Bi3In3Zr10 (P-62m), neutral N interstitial (N_{i}), 32-atom cell, from the pure elements; DFT-LDA (remark: doubtful: it includes the strain energy of another functional's geometry); defect formation energy: -4.61 eV
AlPSiS, neutral Si-on-Al antisite in a sheet, 48-atom cell, from the pure elements; DFT (PBEsol); defect formation energy: 2.31 eV
ordered Cd0.125Zn0.875Se0.25Te0.75 (Pmm2), neutral Zn vacancy (V_{Zn}) (site 4 of 5), 32-atom cell, from the pure elements; r2SCAN meta-GGA; defect formation energy: 2.79 eV
NiZr2AsP (P63/mmc), neutral Ni antisite on the As site (Ni_{As}), 30-atom cell, from the pure elements; DFT (PBEsol); defect formation energy: 2.83 eV
WTa2Hf2C5 (R-3m), neutral C vacancy (V_{C}) (next to 3 Ta and 3 W), 40-atom cell, from the pure elements; r2SCAN meta-GGA; defect formation energy: -0.37 eV
HfTi2VSi8 (P1), neutral Ti vacancy (site 2 of 2), 36-atom cell, from the pure elements; HSE06 hybrid DFT (remark: doubtful: it includes the strain energy of another functional's geometry); defect formation energy: 2.55 eV
ordered V3W0.5Mo0.5 (Amm2), neutral Mo vacancy (Vac_{Mo}), 32-atom cell, from the pure elements; optB88-vdW (remark: doubtful: it includes the strain energy of another functional's geometry); defect formation energy: 3.21 eV
MgCa2PAs (Cmc21), neutral As antisite on the P site (As_{P}), 30-atom cell, from the pure elements; r2SCAN meta-GGA; defect formation energy: -0.02 eV
AlAuMoTi (Pmmm), neutral Al antisite on the Ti site (Al_{Ti}), 32-atom cell, from the pure elements; r2SCAN meta-GGA; defect formation energy: 0.41 eV
Ga4Al4As7Sb (Cm), neutral Al vacancy (site 1 of 4), 32-atom cell, from the pure elements; MACE-MPA-0 (machine-learned potential); defect formation energy: 3.07 eV
ZnAg3Sc2Mg2 (P-4m2), neutral Ag antisite on the Sc site (Ag_{Sc}), 32-atom cell, from the pure elements; SG4 (remark: doubtful: it includes the strain energy of another functional's geometry); defect formation energy: 1.19 eV
TiSiC2 (P-4m2), neutral H interstitial (H_{i}), 32-atom cell, from the pure elements; MACE-MPA-0+D3(BJ) (machine-learned potential); defect formation energy: -0.36 eV